r2SCAN+rVV10 predicts that an isolated Co adatom on Ir(111) under 1.5% biaxial tensile strain has a shortest distance to an Ir atom at the transition state of the lowest-barrier hop of 2.37 angstrom, an adatom height at the transition state of the easiest hop, relative to the clean surface's outermost atom of 1.88 angstrom, a Bader charge at the transition state of the lowest-barrier hop of 0.49 e and a size of the adatom's Hirshfeld spin moment at the activated state of the easiest hop of 2.27 μB.